CsCl-type RuAl(110) / about 10 Å of melt-quenched Ta3SiN2 / CsCl-type RuAl(110) junction, the lowest in energy of 3 small samples, listed from the bottom up, close-packed rows parallel by r2SCAN meta-GGA (remark: a learned potential made the glass) → average Bader charge of Ta atoms in the interlayer 1.43 e, average Bader charge of Si atoms in the interlayer -0.44 e, average Bader charge of N atoms in the interlayer -1.72 e
the fcc Ir(111) / about 10 Å of melt-quenched Ta3SiN2 / fcc Ir(111) junction, the lowest in energy of 3 small samples, listed from the bottom up, close-packed rows parallel, the two leads aligned by r2SCAN meta-GGA (remark: a learned potential made the glass) → average Bader charge of Ta atoms in the interlayer 1.55 e, average Bader charge of Si atoms in the interlayer 0.08 e, average Bader charge of N atoms in the interlayer -1.73 e